Calculated properties

[rev-vdW-DF2//r²SCAN+rVV10] hexane adsorbed on hydroxylated α-Al2O3(0001), with 15.3 bridging OH per nm², coverage 0.73 per nm², intact (remark: not checked against measurements): adsorption energy (negative if bound) = -0.53 eV
[r²SCAN+rVV10] CoCp(CO)2 adsorbed on bare monoclinic HfO2(-111), molecular adsorption, coverage 0.76 nm⁻² (remark: not checked against measurements): adsorption energy (negative if bound) = -1.62 eV
[r²SCAN+rVV10] CH4 adsorbed on Si(100)-(2×1), with one OH and one H on each dimer, and every OH on the same side of the row, coverage 0.85 per nm², intact (remark: not checked against measurements): adsorption energy (negative if bound) = -0.14 eV
[rev-vdW-DF2//r²SCAN+rVV10] SiH3 adsorbed on silanol-terminated α-quartz SiO2(0001), 9.7 geminal Si–OH nm⁻², molecular adsorption, coverage 0.70 nm⁻² (remark: the same calculation in r2SCAN+rVV10 missed its lab check): adsorption energy (negative if bound) = -0.16 eV
[vdW-DF2] HI adsorbed on Ru(0001), with a full layer of H in fcc hollows, coverage 0.99 per nm², intact (remark: not checked against measurements): adsorption energy (negative if bound) = -0.21 eV
[rev-vdW-DF2] CO2 adsorbed on the Mo (111) facet (remark: this method missed its lab check): adsorption energy E_ads (negative = bound) = -2.00 eV, formation energy referenced to gas-phase H2O, CH4 and H2 = -0.02 eV
[r²SCAN+rVV10] SiMe3Cl adsorbed on fluorinated anatase TiO2(101), with 5.2 terminal F and 5.2 bridging F per nm², molecular adsorption, coverage 0.86 nm⁻² (remark: not checked against measurements): adsorption energy (negative if bound) = -0.39 eV